DFT results

Q: What does DFT (PBEsol) give for MgAc$_2$O$_4$ (space group I4/mmm)?
A: The calculated E$_g$ is 2.38 eV.

Task: estimate the DFT (r2SCAN) result for MgZnHg4Se4Te2 (space group Cm) (remark: doubtful: the gap is so narrow that the bands may be inverted).
Answer: electron band mass 0.04 m_0

Q: What does hybrid DFT (HSE06) give for C15 MgZn$_2$ (space group Fd$\bar{3}$m)?
A: The density of electronic states g(E) within roughly 0.2 eV on either side of the Fermi level is 0.204 states/eV per atom.

Q: What does DFT (PBEsol) give for AuSnSb$_2$ (space group Cmmm) (under 0.5 GPa)?
A: The minimum optical phonon frequency ω$_{min}$ at the Γ point (imaginary modes negative) is 61.70 cm^-1.

Q: What does DFT (PBEsol) give for YZrTi$_2$P$_2$ (space group I4mm)?
A: The minimum optical phonon frequency ω$_{min}$ at the Γ point (imaginary modes negative) is 148.6 cm^-1.

Task: estimate the PBEsol+DMFT result for TaMoAu (space group Cmmm).
Answer: largest screened d-shell local moment in the paramagnetic phase 0.120 μB, maximum equal-time d-shell moment 1.724 μB and quasiparticle mass renormalisation 1.071

Q: What does WC give for SnGeAs2 (space group I-42d)?
A: The E$_{form}$ is 0.13 eV per atom.

Q: What does AM05 give for half-Heusler TiCoAs (remark: doubtful)?
A: The hole effective mass (harmonic mean over directions) is 0.718 m_0.

Q: What does r2SCAN+D3(BJ) give for Mg$_2$PdO$_4$ (space group Cmmm) (remark: without LO-TO splitting)?
A: The highest optical phonon frequency at Γ is 612 cm^-1.

Task: estimate the DFT (PBEsol) result for Ti$_6$Ga$_2$O (space group P$\bar{3}$m1).
Answer: minimum optical phonon frequency ω$_{min}$ at the Γ point (imaginary modes negative) 62.41 cm^-1

Task: estimate the PET-OMat-S (machine-learned potential) result for La$_3$Y$_3$InGa$_2$Ge$_3$ (space group C2) (+3% biaxial strain parallel to (001), zero out-of-plane strain).
Answer: strain energy E$_s$ 20.55 meV/atom and half-trace of the in-plane stress tensor (compression negative) 3.855 GPa

Task: estimate the r2SCAN+SOC result for HfNbTi$_2$C$_4$ (space group Pmm2).
Answer: E$_{form}$ -0.98 eV per atom